Within r2SCAN + Boltzmann transport, fcc Al(111) with one surface Al vacancy per cell (111 Å² surface cell) (remark: this method missed its lab check) is found to have a complement of the specularity parameter, 1 - p (0 for specular scattering) of 0.629, a Δρ·d per surface, thick-film limit of 5.96 μΩ cm nm, a diffuse surface scattering cross section per defect of 16.9 Å² and an excess ρ·t over the clean surface for a normalized defect density of 1 nm⁻² of 1.60 μΩ cm nm.
O-covered bcc W(110) (7.9 O/nm², random deposition followed by annealing) (mean of 2 samples, 114 Å² surface cell) was studied in LAK + Boltzmann transport (remark: the same calculation in r2SCAN missed its lab check), where its complement of the specularity parameter, 1 - p (0 for specular scattering) equals 0.550, its direction-averaged (ρ − ρ_bulk)·d per surface of a thick film equals 8.97 μΩ cm nm, its Δρ·d per surface, thick-film limit, I ∥ [001] equals 12.47 μΩ cm nm and its Δρ·d per surface, thick-film limit, I ∥ [1-10] equals 5.44 μΩ cm nm.
IrAl(110) in the CsCl structure with 7.9 × 10^14 F atoms/cm², deposited at random and then annealed (mean of 2 samples, 101 Å² surface cell) was studied in PBEsol with spin–orbit coupling + Boltzmann transport (remark: the same calculation in r2SCAN missed its lab check on pure metals; a wider cell would probably scatter more), where its complement of the specularity parameter, 1 - p (0 for specular scattering) equals 0.437, its direction-averaged (ρ − ρ_bulk)·d per surface of a thick film equals 18.95 μΩ cm nm, its Δρ·d per surface, thick-film limit, I ∥ [001] equals 15.72 μΩ cm nm and its Δρ·d per surface, thick-film limit, I ∥ [1-10] equals 22.07 μΩ cm nm.
Within LAK + Boltzmann transport, Mo(100) (bcc, clean flat surface) (159 Å² surface cell) (remark: the same calculation in r2SCAN missed its lab check; the bare face reconstructs in this cell) is found to have a complement of the specularity parameter, 1 - p (0 for specular scattering) of 0.631, a Δρ·d per surface, thick-film limit of 8.49 μΩ cm nm, a surface diffuseness 1 − p of the unrelaxed structure (0 = fully specular) of 0.696 and a resistivity size-effect coefficient per surface, Δρ × t, thick-film limit, diffuse limit (p = 0) of 13.44 μΩ cm nm.
Co/Si-terminated B20 CoSi(210) with a flat, clean surface (cut with its top layer 0.18 Å above the next (Co/Si) layer, termination variant 1, primitive surface cell) was studied in LAK + Boltzmann transport (remark: the same calculation in r2SCAN missed its lab check on pure metals; leaves out conduction by topological surface states; a lower electronic state was found but not used), where its complement of the specularity parameter, 1 - p (0 for specular scattering) equals 0.310, its direction-averaged (ρ − ρ_bulk)·d per surface of a thick film equals 74.27 μΩ cm nm, its Δρ·d per surface, thick-film limit, I ∥ [001] equals 38.95 μΩ cm nm, its Δρ·d per surface, thick-film limit, I ∥ [1-20] equals 109.55 μΩ cm nm, its surface diffuseness 1 − p of the unrelaxed structure (0 = fully specular) equals 0.297 and its resistivity size-effect coefficient per surface, Δρ × t, thick-film limit, diffuse limit (p = 0) equals 239.30 μΩ cm nm.
fcc Rh(100) with 7.8 O atoms per nm², deposited at random and annealed (mean of 2 samples, 116 Å² surface cell) was studied in r2SCAN + Boltzmann transport (remark: this method missed its lab check), where its complement of the specularity parameter, 1 - p (0 for specular scattering) equals 0.947 and its Δρ·d per surface, thick-film limit equals 6.30 μΩ cm nm.
Within PBEsol with spin–orbit coupling + Boltzmann transport, P-3m1 Pt2Al3(01-12) roughened by a half-monolayer strip of its own atoms between two straight steps (steps about 17.9 Å apart, 151 Å² surface cell) (remark: the same calculation in r2SCAN missed its lab check on pure metals) is found to have a complement of the specularity parameter, 1 - p (0 for specular scattering) of 0.581, a direction-averaged (ρ − ρ_bulk)·d per surface of a thick film of 17.35 μΩ cm nm, an excess resistivity–thickness product per surface in the thick-film limit, with current along the [2-1-10] step edges of 2.72 μΩ cm nm and a thick-film resistivity increase times thickness per surface for current along [01-1-1], perpendicular to the steps of 31.48 μΩ cm nm.
I4/mmm Pt2Si(112) roughened by a half-monolayer strip of its own atoms between two straight steps (steps about 11.2 Å apart, 91 Å² surface cell) was studied in LAK + Boltzmann transport (remark: the same calculation in r2SCAN missed its lab check on pure metals), where its complement of the specularity parameter, 1 - p (0 for specular scattering) equals 0.934, its direction-averaged (ρ − ρ_bulk)·d per surface of a thick film equals 27.98 μΩ cm nm, its excess resistivity–thickness product per surface in the thick-film limit, with current along the [11-1] step edges equals 21.07 μΩ cm nm and its thick-film resistivity increase times thickness per surface for current along [1-10], perpendicular to the steps equals 34.86 μΩ cm nm.
Within r2SCAN + Boltzmann transport, Si-terminated fluorite CoSi2(100) with a flat, clean surface (primitive surface cell) (remark: this method missed its lab check on pure metals; the bare face reconstructs in a wider cell) is found to have a complement of the specularity parameter, 1 - p (0 for specular scattering) of 0.060, a Δρ·d per surface, thick-film limit of 0.99 μΩ cm nm, a surface diffuseness 1 − p of the unrelaxed structure (0 = fully specular) of 0.065 and a resistivity size-effect coefficient per surface, Δρ × t, thick-film limit, diffuse limit (p = 0) of 16.38 μΩ cm nm.
Within LAK + Boltzmann transport, CsCl-type OsAl(110) with one C adatom per surface cell (102 Å² surface cell) (remark: the same calculation in r2SCAN missed its lab check on pure metals; the bare face reconstructs in this cell) is found to have a complement of the specularity parameter, 1 - p (0 for specular scattering) of 0.630, a direction-averaged (ρ − ρ_bulk)·d per surface of a thick film of 6.97 μΩ cm nm, a Δρ·d per surface, thick-film limit, I ∥ [001] of 3.58 μΩ cm nm, a Δρ·d per surface, thick-film limit, I ∥ [1-10] of 10.37 μΩ cm nm, a diffuse surface scattering cross section per defect of 7.5 Å² and an excess ρ·t over the clean surface for a normalized defect density of 1 nm⁻² of 0.83 μΩ cm nm.
thin melt-quenched Al2O3 film on fcc Ir(110) (layer of 52 atoms per nm², mean of 2 samples, 125 Å² surface cell) was studied in PBEsol + Boltzmann transport (remark: the same calculation in r2SCAN missed its lab check; a learned potential made the layer), where its complement of the specularity parameter, 1 - p (0 for specular scattering) equals 0.717, its direction-averaged (ρ − ρ_bulk)·d per surface of a thick film equals 4.98 μΩ cm nm, its Δρ·d per surface, thick-film limit, I ∥ [1-10] equals 3.85 μΩ cm nm and its Δρ·d per surface, thick-film limit, I ∥ [001] equals 6.11 μΩ cm nm.
Within LAK + Boltzmann transport, Pmmn Cu3Al(100) under a thin melt-quenched Al2O3 layer (layer of 49 atoms per nm², mean of 2 samples, 92 Å² surface cell, with the a axis shorter than b) (remark: the same calculation in r2SCAN missed its lab check on pure metals; a learned potential made the layer) is found to have a complement of the specularity parameter, 1 - p (0 for specular scattering) of 0.708, a direction-averaged (ρ − ρ_bulk)·d per surface of a thick film of 12.51 μΩ cm nm, a Δρ·d per surface, thick-film limit, I ∥ [001] of 11.59 μΩ cm nm and a Δρ·d per surface, thick-film limit, I ∥ [010] of 13.44 μΩ cm nm.
Within r2SCAN + Boltzmann transport, C54 TiSi2(001) with one adsorbed O atom per cell (157 Å² surface cell, with a the shortest axis and c the longest) (remark: this method missed its lab check on pure metals; the bare face reconstructs in this cell) is found to have a complement of the specularity parameter, 1 - p (0 for specular scattering) of 0.562, a direction-averaged (ρ − ρ_bulk)·d per surface of a thick film of 9.24 μΩ cm nm, a Δρ·d per surface, thick-film limit, I ∥ [100] of 9.20 μΩ cm nm, a Δρ·d per surface, thick-film limit, I ∥ [010] of 9.28 μΩ cm nm, a diffuse surface scattering cross section per defect of 47.1 Å² and an excess ρ·t over the clean surface for a normalized defect density of 1 nm⁻² of 7.73 μΩ cm nm.
Si adatom on fcc Ir(111), one per surface cell (102 Å² surface cell) was studied in PBEsol + Boltzmann transport (remark: the same calculation in r2SCAN missed its lab check), where its complement of the specularity parameter, 1 - p (0 for specular scattering) equals 0.697, its Δρ·d per surface, thick-film limit equals 4.09 μΩ cm nm, its diffuse surface scattering cross section per defect equals 16.5 Å² and its excess ρ·t over the clean surface for a normalized defect density of 1 nm⁻² equals 0.97 μΩ cm nm.
Within r2SCAN + Boltzmann transport, Al-terminated CsCl-type NiAl(111) under a thin melt-quenched Al2O3 layer (layer of 51 atoms per nm², mean of 2 samples, 128 Å² surface cell) (remark: this method missed its lab check on pure metals; a learned potential made the layer) is found to have a complement of the specularity parameter, 1 - p (0 for specular scattering) of 0.818 and a Δρ·d per surface, thick-film limit of 12.91 μΩ cm nm.
Within PBEsol + Boltzmann transport, fcc Cu(110) under a thin melt-quenched Si3N4 layer (layer of 51 atoms per nm², mean of 2 samples, 108 Å² surface cell) (remark: the same calculation in r2SCAN missed its lab check; a learned potential made the layer) is found to have a complement of the specularity parameter, 1 - p (0 for specular scattering) of 0.733, a direction-averaged (ρ − ρ_bulk)·d per surface of a thick film of 9.61 μΩ cm nm, a Δρ·d per surface, thick-film limit, I ∥ [1-10] of 9.37 μΩ cm nm and a Δρ·d per surface, thick-film limit, I ∥ [001] of 9.84 μΩ cm nm.